Simulation summary

Task: estimate the DFT (r2SCAN) result for NbCu2Al3 [P4/mmm] (on the lattice of NbPd2Al3).
Answer: density of states within about 0.2 eV of the Fermi energy 0.374 states/eV per atom, free-carrier plasma energy averaged over all directions 4.918 eV, in-plane Drude plasma frequency 5.041 eV, bare c-axis plasma frequency ωp,c 4.662 eV, orientation-averaged ρλ product 13.15 10⁻¹⁶ Ω m² and ρλ perpendicular to the c-axis 12.29 10⁻¹⁶ Ω m²

Q: What does DFT (r2SCAN) give for triclinic GaIn5As3PSb2 [P1, #1] (-1.2% biaxial strain in the (010) plane)?
A: The cell volume per atom is 28.7 Å³ per atom.